Calculated properties

Calculations on the (100) facet of BaAu$_2$GaAl in I$\bar{4}$m2 (8.9 Å film) with PBEsol yield a surface energy γ of 0.91 J/m². With HSE06, we obtain for the (001) facet of CsAuTe in Pmma (14.5 Å film) a surface energy γ of 0.07 J/m². Calculations on the (101) facet of BaAl$_2$Te$_4$ in P4/nbm (13.1 Å film) with N12 (remark: doubtful: it includes the strain energy of another functional's geometry) yield a surface energy γ of 0.39 J/m². With HSE06, we obtain for the (100) surface of TiPtSi2 in Pmn21 (4.0 Å film) (remark: doubtful: it includes the strain energy of another functional's geometry) a surface energy γ of 1.26 J/m².